compound	system	theory	remark	surface distortion energy [eV]	E_def(adsorbate) [eV]	adsorbate-slab interaction energy, excluding deformation energies [eV]	Ec^nl contribution to E_ads [eV]
RuCp2 adsorbed on hydroxylated anatase TiO2(001), with 4.7 terminal OH per nm²	coverage 0.78 per nm², intact	r2SCAN+rVV10	the real surface's reconstruction is left out	0.06	0.03	-0.87	-0.39
ZrCp(NMe2)3 adsorbed on bare α-quartz SiO2(0001), closed by siloxane bridges	coverage 0.70 per nm², intact	r2SCAN+rVV10	-	0.01	0.06	-0.71	-0.55